Computed values

## intermetallic SrScAg2Ga2 (space group P-3m1), uniaxially strained by +0.75% along [0001]
DFT-PBEsol results
density of states within about 0.2 eV of the Fermi energy: 0.513 states/eV per atom
energy relative to the unstrained structure: 0.311 meV atom⁻¹
stress along the uniaxial loading direction (positive for tension): 0.637 GPa

## uranium silver antimonide (UAgSb2) (space group P4/nmm)
DFT-HSE06 results
density of states within about 0.2 eV of the Fermi energy: 0.311 states/eV per atom
spin polarization ratio near the Fermi energy: 46.42 %
maximum spin magnetic moment on a single atom: 2.690 Bohr magnetons

## barium lanthanum titanium nitride (BaLaTi2N5) (space group P4/mmm), uniaxially strained by +0.5% along [001]
DFT-r2SCAN results
density of states within about 0.2 eV of the Fermi energy: 0.582 states/eV per atom
energy relative to the unstrained structure: 0.183 meV atom⁻¹
stress along the uniaxial loading direction (positive for tension): 0.979 GPa

## scandium gallium antimonide (Sc2GaSb) (space group Cmcm), uniaxially strained by -1.2% along [001]
HSEsol results
density of states within about 0.2 eV of the Fermi energy: 0.327 states/eV per atom
energy relative to the unstrained structure: 1.219 meV atom⁻¹
stress along the uniaxial loading direction (positive for tension): -1.468 GPa

## intermetallic MoIr3Co2 (space group P-6m2)
HLE17 results
density of states within about 0.2 eV of the Fermi energy: 0.733 states/eV per atom
spin polarization ratio near the Fermi energy: -31.98 %
maximum spin magnetic moment on a single atom: 1.922 Bohr magnetons

## scandium telluride (ScTe) (space group P63/mmc)
LAK results
density of states within about 0.2 eV of the Fermi energy: 0.648 states/eV per atom

## SnSbO4 (space group I-4m2)
optB88-vdW results
density of states within about 0.2 eV of the Fermi energy: 0.209 states/eV per atom

## Ba2Ag4In3Ga (space group P-4m2)
DFT-r2SCAN results
density of states within about 0.2 eV of the Fermi energy: 0.643 states/eV per atom

## Sc3Cd2In (space group P4/mmm)
DFT-PBEsol results
density of states within about 0.2 eV of the Fermi energy: 1.004 states/eV per atom
G_VRH: 31.58 GPa
Hill Young's modulus EH: 83.26 GPa
single-crystal elastic constant C11: 91.48 GPa
single-crystal elastic constant C12: 67.18 GPa
single-crystal elastic constant C13: 70.67 GPa

## Hf4Mo (space group Fmmm)
DFT-r2SCAN results
density of states within about 0.2 eV of the Fermi energy: 1.375 states/eV per atom
structural energy difference relative to the R-3m form: 116.4 meV atom⁻¹

## Ca2Au2Ga3Al (space group Cm), +1.2% uniaxial strain along [100]
optB88-vdW results
density of states within about 0.2 eV of the Fermi energy: 0.301 states/eV per atom

## intermetallic CrMn3Ni2 (space group Amm2)
mBEEF results
density of states within about 0.2 eV of the Fermi energy: 1.250 states/eV per atom

## intermetallic Ta2Ag3 (space group I4/mmm), at the lattice parameters of Ta2Cu3
OFR2 results
density of states within about 0.2 eV of the Fermi energy: 0.631 states/eV per atom

## intermetallic Nb3Mn (space group P4/nmm)
PBEsol+SOC results
remark: not the ground state
density of states within about 0.2 eV of the Fermi energy: 1.504 states/eV per atom
maximum spin magnetic moment on a single atom: 2.716 Bohr magnetons
maximum on-site orbital magnetic moment (absolute value): 0.011 Bohr magnetons

## tantalum nitride (Ta4N5) (space group I4/m), -3% equibiaxial strain in (100)
WC results
density of states within about 0.2 eV of the Fermi energy: 0.184 states/eV per atom

## TiPtNiGa (space group F-43m)
DFT-PBEsol results
density of states within about 0.2 eV of the Fermi energy: 0.823 states/eV per atom
average electron speed at the Fermi level: 2.801 10⁵ m/s

## Ge3S2Te4 (space group P3m1), at the lattice parameters of Hf3S2Te4
r2SCAN+rVV10 results
density of states within about 0.2 eV of the Fermi energy: 0.539 states/eV per atom

## intermetallic WPt4Cu3 (space group I4/mmm)
HSE12s results
density of states within about 0.2 eV of the Fermi energy: 0.296 states/eV per atom

## intermetallic LaNiSn (space group P-62m)
TPSS results
density of states within about 0.2 eV of the Fermi energy: 0.342 states/eV per atom

## ordered ZrTa1.5Nb0.5N (space group P4mm), -0.8% equibiaxial strain in (001)
N12 results
density of states within about 0.2 eV of the Fermi energy: 0.644 states/eV per atom

## Ca2TaZrO6 (space group R3)
WC results
density of states within about 0.2 eV of the Fermi energy: 0.288 states/eV per atom

## Ag3Cu3Ga2 (space group Pmmm)
DFT (LDA) results
density of states within about 0.2 eV of the Fermi energy: 0.311 states/eV per atom

## AuGeSb (space group F-43m), uniaxially strained by +1% along [110]
HSE12s results
density of states within about 0.2 eV of the Fermi energy: 0.196 states/eV per atom
average electron speed at the Fermi level: 8.721 10⁵ m/s

## Mn3Pt2Fe3 (space group R-3m)
MS0 results
remark: not the ground state; doubtful: the run may have ended in a false, metastable or unconverged electronic or spin state
density of states within about 0.2 eV of the Fermi energy: 1.022 states/eV per atom
spin polarization ratio near the Fermi energy: -11.79 %
maximum spin magnetic moment on a single atom: 3.317 Bohr magnetons

## intermetallic Sr2PdAg (space group P4/mmm)
SCAN results
density of states within about 0.2 eV of the Fermi energy: 0.479 states/eV per atom
average electron speed at the Fermi level: 5.928 10⁵ m/s

## intermetallic BaAg2Ga (space group R-3m)
DFT-PBEsol results
density of states within about 0.2 eV of the Fermi energy: 0.554 states/eV per atom
average electron speed at the Fermi level: 5.697 10⁵ m/s

## Ge7Si2C (space group R3m), at 12 GPa
DFT-r2SCAN results
density of states within about 0.2 eV of the Fermi energy: 0.094 states/eV per atom

## intermetallic NbW6Al (space group P4/mmm), +2.4% equibiaxial strain in (001)
DFT-r2SCAN results
density of states within about 0.2 eV of the Fermi energy: 0.761 states/eV per atom
energy relative to the unstrained structure: 20.58 meV atom⁻¹
mean biaxial stress (tension positive): 8.279 GPa

## intermetallic Sr2Rh2Ru (space group Immm)
DFT-PBEsol results
density of states within about 0.2 eV of the Fermi energy: 0.978 states/eV per atom
spin polarization ratio near the Fermi energy: 7.47 %
maximum spin magnetic moment on a single atom: 0.714 Bohr magnetons

## Cs2NbI6 (space group Fm-3m)
DFT (LDA) results
remark: doubtful: a missing or small moment may come from starting with too little spin, or none
density of states within about 0.2 eV of the Fermi energy: 1.083 states/eV per atom

## intermetallic TiAu4 (space group I4/m)
optPBE-vdW results
remark: doubtful: the average over energy may be far from the value at the Fermi level itself, and can even change the other way
density of states within about 0.2 eV of the Fermi energy: 0.775 states/eV per atom

## intermetallic Zr4CuIn3 (space group P4/mmm), at the lattice parameters of Zr4AuIn3
rVV10 results
density of states within about 0.2 eV of the Fermi energy: 0.674 states/eV per atom